Simulation summary

We ran LDA on anatase-type TiO2 with Ti-site co-doping by 1 Al and 1 Sb per 16 formula units (lowest arrangement found, stress-free, space group Pmm2, the ideal anatase cell's axes a ≤ b) (remark: the same calculation in r2SCAN+rVV10 missed its lab check) and found that its frequency of the a-polarised soft phonon is 256 cm⁻¹, its ω_soft (E ∥ b) is 213 cm⁻¹, its c-axis soft-mode frequency is 328 cm⁻¹, its ratio of the soft-mode dielectric strength to the ionic permittivity along a is 0.51, its soft-mode fraction of the ionic dielectric constant along b is 0.13 and its proportion of the ionic dielectric response along c arising from the soft phonon is 0.11. When perovskite SmAlO3 (stress-free, space group Pnma, pseudocubic axes a ≤ b ≤ c) is calculated with PBEsol (remark: the same calculation in r2SCAN+rVV10 missed its lab check), the frequency of the a-polarised soft phonon is 205 cm⁻¹, the ω_soft (E ∥ b) is 198 cm⁻¹, the c-axis soft-mode frequency is 198 cm⁻¹, the ratio of the soft-mode dielectric strength to the ionic permittivity along a is 0.65, the soft-mode fraction of the ionic dielectric constant along b is 0.34 and the proportion of the ionic dielectric response along c arising from the soft phonon is 0.34. We ran r2SCAN+rVV10 on perovskite SrTiO3 ((001) film clamped to the lattice of SrIrO3, space group Ima2, pseudocubic axes a ≤ b) (remark: this method missed its lab check; the cell is polar, so this may be a frozen ferroelectric's response; r2SCAN+rVV10 missed a lab check of how strain shifts anatase's soft mode; omits the quantum motion that keeps real SrTiO3 non-polar) and found that its frequency of the a-polarised soft phonon is 29 cm⁻¹, its ω_soft (E ∥ b) is 29 cm⁻¹, its c-axis soft-mode frequency is 55 cm⁻¹, its ratio of the soft-mode dielectric strength to the ionic permittivity along a is 0.37, its soft-mode fraction of the ionic dielectric constant along b is 0.37 and its proportion of the ionic dielectric response along c arising from the soft phonon is 0.12. We ran LDA on TiO2:Y (rutile, 2 Y_Ti + 1 V_O in 8 f.u.) (lowest arrangement found, (101) film clamped to the lattice of MoO2, space group P1, the ideal rutile cell's axes) (remark: the same calculation in r2SCAN+rVV10 missed its lab check; r2SCAN+rVV10 missed a lab check of how strain shifts anatase's soft mode; undoped rutile TiO2 comes out much too soft) and found that its frequency of the a-polarised soft phonon is 251 cm⁻¹, its ω_soft (E ∥ b) is 251 cm⁻¹, its c-axis soft-mode frequency is 132 cm⁻¹, its ratio of the soft-mode dielectric strength to the ionic permittivity along a is 0.30, its soft-mode fraction of the ionic dielectric constant along b is 0.33 and its proportion of the ionic dielectric response along c arising from the soft phonon is 0.20. We ran LDA on the 8-formula-unit perovskite SrTiO3 cell containing 1 Ca in place of Ti and 1 vacant O site (lowest arrangement found, stress-free, space group P1, pseudocubic axes a ≤ b ≤ c) (remark: the same calculation in r2SCAN+rVV10 missed its lab check; the cell is polar, so this may be a frozen ferroelectric's response; omits the quantum motion that keeps real SrTiO3 non-polar) and found that its frequency of the a-polarised soft phonon is 222 cm⁻¹, its ω_soft (E ∥ b) is 87 cm⁻¹, its c-axis soft-mode frequency is 90 cm⁻¹, its ratio of the soft-mode dielectric strength to the ionic permittivity along a is 0.13, its soft-mode fraction of the ionic dielectric constant along b is 0.18 and its proportion of the ionic dielectric response along c arising from the soft phonon is 0.16. When CaTiO3 (perovskite, 8 f.u. cell, 2 La in place of Ca, 2 Sc in place of Ti) (one quasi-random cell, stress-free, space group P1, pseudocubic axes a ≤ b ≤ c) is calculated with r2SCAN+rVV10 (remark: this method missed its lab check; the perovskite cell's tilts and polarity may come from its cation order; functionals disagree on how polar it is; the cell is polar, so this may be a frozen ferroelectric's response), the frequency of the a-polarised soft phonon is 59 cm⁻¹, the ω_soft (E ∥ b) is 107 cm⁻¹, the c-axis soft-mode frequency is 128 cm⁻¹, the ratio of the soft-mode dielectric strength to the ionic permittivity along a is 0.66, the soft-mode fraction of the ionic dielectric constant along b is 0.17 and the proportion of the ionic dielectric response along c arising from the soft phonon is 0.19. When anatase-type TiO2 with Ti-site co-doping by 2 Sc and 1 W per 16 formula units (lowest arrangement found, stress-free, space group P-4m2, the ideal anatase cell's axes a ≤ b) is calculated with r2SCAN+rVV10 (remark: this method missed its lab check; functionals give different space groups), the frequency of the a-polarised soft phonon is 31 cm⁻¹, the ω_soft (E ∥ b) is 31 cm⁻¹, the c-axis soft-mode frequency is 338 cm⁻¹, the ratio of the soft-mode dielectric strength to the ionic permittivity along a is 0.66, the soft-mode fraction of the ionic dielectric constant along b is 0.66 and the proportion of the ionic dielectric response along c arising from the soft phonon is 0.57. We ran PBEsol on rutile-phase TiO2 containing 1 Al and 1 V in place of Ti atoms per 8 formula units (lowest arrangement found, stress-free, space group P1, the ideal rutile cell's axes a ≤ b) (remark: the same calculation in r2SCAN+rVV10 missed its lab check; the cell is polar, so this may be a frozen ferroelectric's response; undoped rutile TiO2 comes out much too soft) and found that its frequency of the a-polarised soft phonon is 128 cm⁻¹, its ω_soft (E ∥ b) is 123 cm⁻¹, its c-axis soft-mode frequency is 149 cm⁻¹, its ratio of the soft-mode dielectric strength to the ionic permittivity along a is 0.27, its soft-mode fraction of the ionic dielectric constant along b is 0.24 and its proportion of the ionic dielectric response along c arising from the soft phonon is 0.13. We ran LDA on anatase-type TiO2 with Ti-site co-doping by 1 Ga and 1 P per 8 formula units (lowest arrangement found, stress-free, space group P1, the ideal anatase cell's axes a ≤ b) (remark: the same calculation in r2SCAN+rVV10 missed its lab check) and found that its frequency of the a-polarised soft phonon is 288 cm⁻¹, its ω_soft (E ∥ b) is 145 cm⁻¹, its c-axis soft-mode frequency is 98 cm⁻¹, its ratio of the soft-mode dielectric strength to the ionic permittivity along a is 0.15, its soft-mode fraction of the ionic dielectric constant along b is 0.12 and its proportion of the ionic dielectric response along c arising from the soft phonon is 0.13. We ran LDA on anatase TiO2 with 3 Ga for Ti and 1 interstitial Ga in 16 formula units (lowest arrangement found, stress-free, space group P1, the ideal anatase cell's axes a ≤ b) (remark: the same calculation in r2SCAN+rVV10 missed its lab check) and found that its frequency of the a-polarised soft phonon is 256 cm⁻¹, its ω_soft (E ∥ b) is 242 cm⁻¹, its c-axis soft-mode frequency is 311 cm⁻¹, its ratio of the soft-mode dielectric strength to the ionic permittivity along a is 0.37, its soft-mode fraction of the ionic dielectric constant along b is 0.17 and its proportion of the ionic dielectric response along c arising from the soft phonon is 0.15. We ran LDA on rutile TiO2 with 1 In for Ti and 1 P for Ti in 8 formula units (lowest arrangement found, stress-free, space group Cm, the ideal rutile cell's axes a ≤ b) (remark: the same calculation in r2SCAN+rVV10 missed its lab check; the cell is polar, so this may be a frozen ferroelectric's response; undoped rutile TiO2 comes out much too soft) and found that its frequency of the a-polarised soft phonon is 63 cm⁻¹, its ω_soft (E ∥ b) is 63 cm⁻¹, its c-axis soft-mode frequency is 136 cm⁻¹, its ratio of the soft-mode dielectric strength to the ionic permittivity along a is 0.44, its soft-mode fraction of the ionic dielectric constant along b is 0.44 and its proportion of the ionic dielectric response along c arising from the soft phonon is 0.38. When Bi-substituted anatase TiO2 with 2 Bi on the Ti sublattice and 1 vacancy on the O sublattice per 8 f.u. (lowest arrangement found, stress-free, space group P-1, the ideal anatase cell's axes a ≤ b) is calculated with LDA (remark: the same calculation in r2SCAN+rVV10 missed its lab check; the anatase cell is probably only metastable), the frequency of the a-polarised soft phonon is 247 cm⁻¹, the ω_soft (E ∥ b) is 120 cm⁻¹, the c-axis soft-mode frequency is 110 cm⁻¹, the ratio of the soft-mode dielectric strength to the ionic permittivity along a is 0.16, the soft-mode fraction of the ionic dielectric constant along b is 0.16 and the proportion of the ionic dielectric response along c arising from the soft phonon is 0.18. When SrTiO3 perovskite ((001) film at -0.5% biaxial strain, space group I4cm, pseudocubic axes a ≤ b) is calculated with r2SCAN+rVV10 (remark: this method missed its lab check; functionals disagree on whether it's polar; the cell is polar, so this may be a frozen ferroelectric's response; r2SCAN+rVV10 missed a lab check of how strain shifts anatase's soft mode; omits the quantum motion that keeps real SrTiO3 non-polar), the frequency of the a-polarised soft phonon is 44 cm⁻¹, the ω_soft (E ∥ b) is 44 cm⁻¹, the c-axis soft-mode frequency is 95 cm⁻¹, the ratio of the soft-mode dielectric strength to the ionic permittivity along a is 0.22, the soft-mode fraction of the ionic dielectric constant along b is 0.22 and the proportion of the ionic dielectric response along c arising from the soft phonon is 0.42. We ran LDA on TiO2:Al (rutile, 2 Al_Ti + 1 V_O in 16 f.u.) (lowest arrangement found, (110) film at -1% biaxial strain, space group Fmm2, the ideal rutile cell's axes a ≤ b) (remark: the same calculation in r2SCAN+rVV10 missed its lab check; the rutile cell can't hold a distortion that may lower it; functionals disagree on how polar it is; for one orientation of the dopants; the cell is polar, so this may be a frozen ferroelectric's response; r2SCAN+rVV10 missed a lab check of how strain shifts anatase's soft mode; undoped rutile TiO2 comes out much too soft) and found that its frequency of the a-polarised soft phonon is 72 cm⁻¹, its ω_soft (E ∥ b) is 72 cm⁻¹, its c-axis soft-mode frequency is 67 cm⁻¹, its ratio of the soft-mode dielectric strength to the ionic permittivity along a is 0.54, its soft-mode fraction of the ionic dielectric constant along b is 0.54 and its proportion of the ionic dielectric response along c arising from the soft phonon is 0.55. When rutile TiO2 with 2 Al for Ti and 1 O vacancy in 16 formula units (lowest arrangement found, (101) film strained 50% of the way to the lattice of MoO2, space group P1, the ideal rutile cell's axes) is calculated with PBEsol (remark: the same calculation in r2SCAN+rVV10 missed its lab check; the rutile cell can't hold a distortion that may lower it; for one orientation of the dopants; the cell is polar, so this may be a frozen ferroelectric's response; r2SCAN+rVV10 missed a lab check of how strain shifts anatase's soft mode; undoped rutile TiO2 comes out much too soft), the frequency of the a-polarised soft phonon is 75 cm⁻¹, the ω_soft (E ∥ b) is 75 cm⁻¹, the c-axis soft-mode frequency is 75 cm⁻¹, the ratio of the soft-mode dielectric strength to the ionic permittivity along a is 0.27, the soft-mode fraction of the ionic dielectric constant along b is 0.42 and the proportion of the ionic dielectric response along c arising from the soft phonon is 0.40. We ran r2SCAN+rVV10 on RP-phase Sr3Ti2O7 co-doped with 1 K at the Sr site and 1 Ta at the Ti site per 2 f.u. (lowest arrangement found, stress-free, space group Amm2, the ideal Ruddlesden-Popper cell's axes a ≤ b) (remark: this method missed its lab check; the cell is polar, so this may be a frozen ferroelectric's response) and found that its frequency of the a-polarised soft phonon is 112 cm⁻¹, its ω_soft (E ∥ b) is 112 cm⁻¹, its c-axis soft-mode frequency is 314 cm⁻¹, its ratio of the soft-mode dielectric strength to the ionic permittivity along a is 0.17, its soft-mode fraction of the ionic dielectric constant along b is 0.17 and its proportion of the ionic dielectric response along c arising from the soft phonon is 0.29. We ran LDA on TiO2:Ga (rutile, 2 Ga_Ti + 1 V_O in 8 f.u.) (lowest arrangement found, (110) film clamped to the lattice of RuO2, space group P1, the ideal rutile cell's axes a ≤ b) (remark: the same calculation in r2SCAN+rVV10 missed its lab check; for one orientation of the dopants; the cell is polar, so this may be a frozen ferroelectric's response; r2SCAN+rVV10 missed a lab check of how strain shifts anatase's soft mode; undoped rutile TiO2 comes out much too soft) and found that its frequency of the a-polarised soft phonon is 76 cm⁻¹, its ω_soft (E ∥ b) is 85 cm⁻¹, its c-axis soft-mode frequency is 121 cm⁻¹, its ratio of the soft-mode dielectric strength to the ionic permittivity along a is 0.17, its soft-mode fraction of the ionic dielectric constant along b is 0.36 and its proportion of the ionic dielectric response along c arising from the soft phonon is 0.29. We ran LDA on anatase TiO2 with 2 Al for Ti and 1 O vacancy in 8 formula units (lowest arrangement found, (101) film at +2% biaxial strain, space group P-1, the ideal anatase cell's axes) (remark: the same calculation in r2SCAN+rVV10 missed its lab check; for one orientation of the dopants; r2SCAN+rVV10 missed a lab check of how strain shifts anatase's soft mode) and found that its frequency of the a-polarised soft phonon is 287 cm⁻¹, its ω_soft (E ∥ b) is 82 cm⁻¹, its c-axis soft-mode frequency is 82 cm⁻¹, its ratio of the soft-mode dielectric strength to the ionic permittivity along a is 0.11, its soft-mode fraction of the ionic dielectric constant along b is 0.20 and its proportion of the ionic dielectric response along c arising from the soft phonon is 0.12. We ran LDA on defective rutile TiO2 with 2 O substituted by N and 1 additional O atom removed in a cell of 16 formula units (lowest arrangement found, stress-free, space group Cm, the ideal rutile cell's axes a ≤ b) (remark: the same calculation in r2SCAN+rVV10 missed its lab check; the cell is polar, so this may be a frozen ferroelectric's response; undoped rutile TiO2 comes out much too soft) and found that its frequency of the a-polarised soft phonon is 57 cm⁻¹, its ω_soft (E ∥ b) is 57 cm⁻¹, its c-axis soft-mode frequency is 57 cm⁻¹, its ratio of the soft-mode dielectric strength to the ionic permittivity along a is 0.20, its soft-mode fraction of the ionic dielectric constant along b is 0.20 and its proportion of the ionic dielectric response along c arising from the soft phonon is 0.41. We ran LDA on (Lu + Ta)-doped rutile TiO2 (8-f.u. cell, Ti sites substituted with 1 Lu and 1 Ta) (lowest arrangement found, stress-free, space group Cm, the ideal rutile cell's axes a ≤ b) (remark: the same calculation in r2SCAN+rVV10 missed its lab check; the cell is polar, so this may be a frozen ferroelectric's response; undoped rutile TiO2 comes out much too soft) and found that its frequency of the a-polarised soft phonon is 42 cm⁻¹, its ω_soft (E ∥ b) is 42 cm⁻¹, its c-axis soft-mode frequency is 89 cm⁻¹, its ratio of the soft-mode dielectric strength to the ionic permittivity along a is 0.16, its soft-mode fraction of the ionic dielectric constant along b is 0.16 and its proportion of the ionic dielectric response along c arising from the soft phonon is 0.33. We ran r2SCAN+rVV10 on TiO2 in the rutile structure with Be on 1 of the Ti sites and H on 2 of the interstitial sites in 16 formula units (lowest arrangement found, stress-free, space group P1, the ideal rutile cell's axes a ≤ b) (remark: this method missed its lab check; the rutile cell is partly reconstructed; the rutile cell can't hold a distortion that may lower it; the cell is polar, so this may be a frozen ferroelectric's response; undoped rutile TiO2 comes out much too soft) and found that its frequency of the a-polarised soft phonon is 84 cm⁻¹, its ω_soft (E ∥ b) is 162 cm⁻¹, its c-axis soft-mode frequency is 78 cm⁻¹, its ratio of the soft-mode dielectric strength to the ionic permittivity along a is 0.10, its soft-mode fraction of the ionic dielectric constant along b is 0.41 and its proportion of the ionic dielectric response along c arising from the soft phonon is 0.32. When TiO2 anatase ((001) film at -1% biaxial strain, space group I41/amd, the ideal anatase cell's axes a ≤ b) is calculated with LDA (remark: the same calculation in r2SCAN+rVV10 missed its lab check; r2SCAN+rVV10 missed a lab check of how strain shifts anatase's soft mode), the frequency of the a-polarised soft phonon is 253 cm⁻¹, the ω_soft (E ∥ b) is 253 cm⁻¹, the c-axis soft-mode frequency is 343 cm⁻¹, the ratio of the soft-mode dielectric strength to the ionic permittivity along a is 0.67, the soft-mode fraction of the ionic dielectric constant along b is 0.67 and the proportion of the ionic dielectric response along c arising from the soft phonon is 1. We ran r2SCAN+rVV10 on TiO2:Sc (rutile, 2 Sc_Ti + 1 V_O in 12 f.u.) (lowest arrangement found, stress-free, space group Pm, the ideal rutile cell's axes a ≤ b) (remark: this method missed its lab check; the rutile cell can't hold a distortion that may lower it; the cell is polar, so this may be a frozen ferroelectric's response; undoped rutile TiO2 comes out much too soft) and found that its frequency of the a-polarised soft phonon is 202 cm⁻¹, its ω_soft (E ∥ b) is 202 cm⁻¹, its c-axis soft-mode frequency is 89 cm⁻¹, its ratio of the soft-mode dielectric strength to the ionic permittivity along a is 0.19, its soft-mode fraction of the ionic dielectric constant along b is 0.19 and its proportion of the ionic dielectric response along c arising from the soft phonon is 0.36. When Si-doped rutile TiO2 (3 Si replacing Ti in 8 formula units) (one quasi-random cell, stress-free, space group C2/m, the ideal rutile cell's axes a ≤ b) is calculated with LDA (remark: the same calculation in r2SCAN+rVV10 missed its lab check; functionals give different space groups; undoped rutile TiO2 comes out much too soft), the frequency of the a-polarised soft phonon is 171 cm⁻¹, the ω_soft (E ∥ b) is 171 cm⁻¹, the c-axis soft-mode frequency is 261 cm⁻¹, the ratio of the soft-mode dielectric strength to the ionic permittivity along a is 0.45, the soft-mode fraction of the ionic dielectric constant along b is 0.45 and the proportion of the ionic dielectric response along c arising from the soft phonon is 0.18. We ran PBEsol on BaSnO3 perovskite ((111) film at 0% biaxial strain, space group R-3c, pseudocubic axes a ≤ b ≤ c) (remark: the same calculation in r2SCAN+rVV10 missed its lab check; its symmetry isn't settled; r2SCAN+rVV10 missed a lab check of how strain shifts anatase's soft mode) and found that its frequency of the a-polarised soft phonon is 122 cm⁻¹, its ω_soft (E ∥ b) is 122 cm⁻¹ and its c-axis soft-mode frequency is 122 cm⁻¹. We ran r2SCAN+rVV10 on a rutile cell of 8 TiO2 formula units with 4 Ti replaced with Ga and 2 O atoms removed (lowest arrangement found, stress-free, space group P1, the ideal rutile cell's axes a ≤ b) (remark: this method missed its lab check; the rutile cell is probably only metastable; undoped rutile TiO2 comes out much too soft) and found that its frequency of the a-polarised soft phonon is 208 cm⁻¹, its ω_soft (E ∥ b) is 261 cm⁻¹, its c-axis soft-mode frequency is 367 cm⁻¹, its ratio of the soft-mode dielectric strength to the ionic permittivity along a is 0.11, its soft-mode fraction of the ionic dielectric constant along b is 0.25 and its proportion of the ionic dielectric response along c arising from the soft phonon is 0.31. When perovskite BaTiO3 with 2 Hf for Ti in 8 formula units (one quasi-random cell, stress-free, space group Cm, pseudocubic axes a ≤ b ≤ c) is calculated with PBEsol (remark: the same calculation in r2SCAN+rVV10 missed its lab check; the cell is polar, so this may be a frozen ferroelectric's response), the frequency of the a-polarised soft phonon is 157 cm⁻¹, the ω_soft (E ∥ b) is 157 cm⁻¹, the c-axis soft-mode frequency is 153 cm⁻¹, the ratio of the soft-mode dielectric strength to the ionic permittivity along a is 0.13, the soft-mode fraction of the ionic dielectric constant along b is 0.13 and the proportion of the ionic dielectric response along c arising from the soft phonon is 0.37. We ran PBEsol on SrHfO3 perovskite ((111) film at +2% biaxial strain, space group P21/c, pseudocubic axes a ≤ b ≤ c) (remark: the same calculation in r2SCAN+rVV10 missed its lab check; r2SCAN+rVV10 missed a lab check of how strain shifts anatase's soft mode) and found that its frequency of the a-polarised soft phonon is 120 cm⁻¹, its ω_soft (E ∥ b) is 120 cm⁻¹, its c-axis soft-mode frequency is 111 cm⁻¹, its ratio of the soft-mode dielectric strength to the ionic permittivity along a is 0.11, its soft-mode fraction of the ionic dielectric constant along b is 0.11 and its proportion of the ionic dielectric response along c arising from the soft phonon is 0.27. We ran PBEsol on TiO2:Y (rutile, 2 Y_Ti + 1 V_O in 8 f.u.) (lowest arrangement found, (001) film at 0% biaxial strain, space group Imm2, the ideal rutile cell's axes a ≤ b) (remark: the same calculation in r2SCAN+rVV10 missed its lab check; r2SCAN+rVV10 missed a lab check of how strain shifts anatase's soft mode; undoped rutile TiO2 comes out much too soft) and found that its frequency of the a-polarised soft phonon is 244 cm⁻¹, its ω_soft (E ∥ b) is 244 cm⁻¹, its c-axis soft-mode frequency is 120 cm⁻¹, its ratio of the soft-mode dielectric strength to the ionic permittivity along a is 0.32, its soft-mode fraction of the ionic dielectric constant along b is 0.32 and its proportion of the ionic dielectric response along c arising from the soft phonon is 0.27. We ran LDA on rutile TiO2 with 2 B for Ti and 1 O vacancy in 12 formula units (lowest arrangement found, stress-free, space group P1, the ideal rutile cell's axes a ≤ b) (remark: the same calculation in r2SCAN+rVV10 missed its lab check; the rutile cell is partly reconstructed; the rutile cell can't hold a distortion that may lower it; the cell is polar, so this may be a frozen ferroelectric's response; undoped rutile TiO2 comes out much too soft) and found that its frequency of the a-polarised soft phonon is 88 cm⁻¹, its ω_soft (E ∥ b) is 142 cm⁻¹, its c-axis soft-mode frequency is 131 cm⁻¹, its ratio of the soft-mode dielectric strength to the ionic permittivity along a is 0.10, its soft-mode fraction of the ionic dielectric constant along b is 0.12 and its proportion of the ionic dielectric response along c arising from the soft phonon is 0.12. We ran r2SCAN+rVV10 on anatase TiO2 with 4 Ce for Ti in 8 formula units (one quasi-random cell, stress-free, space group P21, the ideal anatase cell's axes a ≤ b) (remark: this method missed its lab check; the anatase cell is probably only metastable; the anatase cell is partly reconstructed; functionals disagree on how polar it is) and found that its frequency of the a-polarised soft phonon is 202 cm⁻¹, its ω_soft (E ∥ b) is 202 cm⁻¹, its c-axis soft-mode frequency is 303 cm⁻¹, its ratio of the soft-mode dielectric strength to the ionic permittivity along a is 0.16, its soft-mode fraction of the ionic dielectric constant along b is 0.16 and its proportion of the ionic dielectric response along c arising from the soft phonon is 0.17. We ran PBEsol on Ti-site-substituted SrTiO3 in the perovskite structure (1 Hf per 4 f.u.) ((111) film at 0% biaxial strain, space group P1, pseudocubic axes a ≤ b ≤ c) (remark: the same calculation in r2SCAN+rVV10 missed its lab check; for one orientation of the dopants; the cell is polar, so this may be a frozen ferroelectric's response; r2SCAN+rVV10 missed a lab check of how strain shifts anatase's soft mode; omits the quantum motion that keeps real SrTiO3 non-polar) and found that its frequency of the a-polarised soft phonon is 90 cm⁻¹, its ω_soft (E ∥ b) is 92 cm⁻¹, its c-axis soft-mode frequency is 52 cm⁻¹, its ratio of the soft-mode dielectric strength to the ionic permittivity along a is 0.13, its soft-mode fraction of the ionic dielectric constant along b is 0.19 and its proportion of the ionic dielectric response along c arising from the soft phonon is 0.13.